{"formula": "platinum boride (PtB)", "case": "(100) thin film, thickness of about 8 Å, with substitution of the outermost Pt by Pd", "xc": "HSE", "computed band gap [eV]": 0.0}
{"formula": "NbCu2", "sg": "P6/mmm", "xc": "GGA-PBEsol", "DOS near EF (about ±0.2 eV) [states/eV per atom]": 0.303, "Fermi-surface average of vF [10⁵ m/s]": 5.499}
{"formula": "cubic BaSrPdAg intermetallic", "sg": "F-43m", "case": "(110) face, d_slab = 10.8 Å", "xc": "r²SCAN", "remark": "doubtful", "DOS near EF (about ±0.2 eV) [states/eV per atom]": 0.682}
{"formula": "tetragonal YScInAl intermetallic", "sg": "P4mm", "case": "Cd substituting for In, 1-in-8 replacement", "xc": "optPBE-vdW", "remark": "doubtful: it includes the strain energy of another functional's geometry", "substitution energy E_sub [eV]": 0.1}
{"formula": "trigonal hafnium vanadium nitride (Hf2VN3)", "sg": "P-3m1", "case": "(10-10) face, d_slab = 10.8 Å", "xc": "GGA-PBEsol", "remark": "doubtful", "E_vac − EF [eV]": 3.9}
{"formula": "tetragonal PdGa4Al intermetallic", "sg": "I4/mcm", "case": "neutral antisite Ga on the Al sublattice, 24-atom supercell", "xc": "HSE12", "remark": "doubtful", "DOS near EF (about ±0.4 eV) [states/eV per atom]": 0.202}
{"formula": "A15 V3Au", "sg": "Pm-3n", "xc": "TASK", "remark": "doubtful: the cells may be in different spin or electronic states, so their differences needn't come from the stated change", "DOS near EF (about ±0.4 eV) [states/eV per atom]": 1.251}
{"formula": "monoclinic ordered Cd0.8Hg0.2S0.6Te0.4", "sg": "Cm", "case": "(010) face, d_slab = 6.5 Å", "xc": "r²SCAN", "ionization potential (IP) [eV]": 5.7}
{"formula": "IrBiTe", "sg": "P213", "case": "(001) surface, 13.0 Å film", "xc": "HSE12", "computed Eg^dir [eV]": 0.897}
{"formula": "orthorhombic Pt2NiCu5 intermetallic", "sg": "Pbam", "case": "neutral antisite Cu on the Ni sublattice, 32-atom supercell", "xc": "SOGGA", "DOS near EF (about ±0.4 eV) [states/eV per atom]": 0.746}
{"formula": "Pd2Ni2Zn3", "sg": "R-3m", "case": "(10-11) surface, 10.5 Å film", "xc": "r2SCAN+rVV10", "E_vac − EF [eV]": 4.3}
{"formula": "monoclinic As2O3", "sg": "C2", "case": "2D sheet, thickness of 4 layers", "xc": "BEEF-vdW", "me* [m_e]": 1.59}
{"formula": "triclinic BaGe7As3P9", "sg": "P1", "xc": "r²SCAN", "mixing energy relative to BaGe7P12 and BaGe7As12 in the R-3 structure [meV/atom]": 8.077}
{"formula": "monoclinic strontium copper manganese telluride (SrCuMnTe3)", "sg": "P21/m", "case": "(010) face, d_slab = 6.2 Å", "xc": "MACE-MPA-0 (machine-learned potential)", "surface formation energy [J/m²]": 0.4}
{"formula": "tetragonal Cr2Rh3Zn intermetallic", "sg": "P4/mmm", "case": "(101) face, d_slab = 11.3 Å", "xc": "vdW-DF-C09", "remark": "doubtful: it includes the strain energy of another functional's geometry", "surface formation energy [J/m²]": 2.6}
{"formula": "cubic vanadium rhodium antimonide (VRhSb)", "sg": "F-43m", "case": "(110) face, d_slab = 6.4 Å", "xc": "HSE", "remark": "doubtful: it includes the strain energy of another functional's geometry", "surface formation energy [J/m²]": 1.1}
{"formula": "Si4CGe3", "sg": "C2", "xc": "r²SCAN", "computed largest energy gap near the Fermi level [eV]": 0.680, "computed E_gap (HOMO-LUMO) [eV]": 0.680}
{"formula": "SnTiO3", "sg": "P21/m", "case": "(010) surface, 7.5 Å film", "xc": "GGA-PBEsol", "surface formation energy [J/m²]": 0.5}
{"formula": "orthorhombic Ta5Ru6Pt intermetallic", "sg": "Immm", "case": "(001) face, d_slab = 19.0 Å", "xc": "r2SCAN+SOC", "E_vac − EF [eV]": 4.7}
{"formula": "VFe2Pb3", "sg": "Cmmm", "xc": "GGA-PBEsol", "DOS near EF (about ±0.4 eV) [states/eV per atom]": 0.894, "spin polarisation in the vicinity of the Fermi level [%]": 8.34, "largest atomic spin magnetic moment [μB]": 2.141}
{"formula": "CaAg2SnS4", "sg": "I-42m", "case": "(100) surface, 12.2 Å film", "xc": "HSE", "average distance from each atom to its closest neighbor [Å]": 2.445, "z_max − z_min of the slab's atomic positions [Å]": 11.97, "min. internuclear distance [Å]": 2.371}
{"formula": "BaCu3O4", "sg": "Cmmm", "case": "Bi substituting for Cu (site 2 of 2), 1 in 12", "xc": "r²SCAN", "a-axis lattice constant [Å]": 5.539, "length of lattice vector b [Å]": 11.11, "cell parameter along the c axis [Å]": 3.957, "average of the 4 shortest interatomic distances from the doping site [Å]": 2.195, "relative change in volume per atom [%]": 1.801}
{"formula": "rhombohedral molybdenum cobalt nickel silicide (Mo2CoNiSi2)", "sg": "R3m", "case": "(11-20) face, d_slab = 5.8 Å", "xc": "HSE12s", "remark": "doubtful: it includes the strain energy of another functional's geometry", "surface formation energy [J/m²]": 2.1}
{"formula": "wurtzite BP", "case": "neutral missing B atom, 36-atom simulation cell, B-rich chemical potentials", "xc": "PBEsol+D3(BJ)", "remark": "doubtful: it includes the strain energy of another functional's geometry", "ΔEf [eV]": 4.0}